Calculated properties

Task: estimate the DFT-HSE06 result for BaSr2O3 (C2/m, no. 12).
Answer: energy relative to the Immm order -1.378 meV/atom

Task: estimate the DFT-r2SCAN result for Li2RuO3 (C2/m) (remark: doubtful: a label or description may not fit the structure that was computed).
Answer: energy relative to the Immm order 20.98 meV/atom

Q: What does DFT-HSE06 give for In2GaSb3 (C2/c, no. 15) (remark: doubtful: it includes the strain energy of another functional's geometry)?
A: The energy relative to the Immm order is -1.593 meV/atom.

Q: What does SCAN give for Y2S2Se (C2/m) (remark: doubtful: it includes the strain energy of another functional's geometry)?
A: The energy relative to the Immm order is 23.51 meV/atom.

Task: estimate the TPSS result for Ba2SrCaP2O (Cmme, no. 67) (remark: doubtful: it includes the strain energy of another functional's geometry).
Answer: energy relative to the Immm order -7.697 meV/atom

Q: What does DFT (LDA) give for Sc3As2Se (C2/m, no. 12) (C2/m site ordering) (remark: doubtful: it includes the strain energy of another functional's geometry)?
A: The energy relative to the Immm order is 0.105 meV/atom.

Q: What does WC give for CdSr2O3 (C2/m, no. 12) (remark: doubtful: it includes the strain energy of another functional's geometry)?
A: The energy relative to the Immm order is 6.193 meV/atom.

Task: estimate the DFT (LDA) result for Cd2SnS3 (C2/c, no. 15) (remark: doubtful: it includes the strain energy of another functional's geometry).
Answer: energy relative to the Immm order -10.20 meV/atom

Q: What does AM05 give for La6HfSc2 (C2/m, no. 12) (C2/m-type order, 67% pairs of dissimilar atoms) (remark: doubtful: it includes the strain energy of another functional's geometry)?
A: The energy relative to the Immm order is 1.543 meV/atom.

Task: estimate the DFT-HSE06 result for Fe9Al2Ga (C2/m, no. 12) (C2/m site ordering) (remark: doubtful: it includes the strain energy of another functional's geometry).
Answer: energy relative to the Immm order -2.050 meV/atom

Task: estimate the OFR2 result for Ru2CuAl6 (C2/c, no. 15) (remark: doubtful: it includes the strain energy of another functional's geometry).
Answer: energy relative to the Immm order -0.788 meV/atom

Q: What does DFT (LDA) give for Sn2GeSe3 (C2/m, no. 12) (C2/m site ordering) (remark: doubtful: it includes the strain energy of another functional's geometry)?
A: The energy relative to the Immm order is -1.932 meV/atom.

Task: estimate the WC result for Lu2SSe2 (C2, no. 5) (remark: doubtful: it includes the strain energy of another functional's geometry).
Answer: energy relative to the Immm order -1.496 meV/atom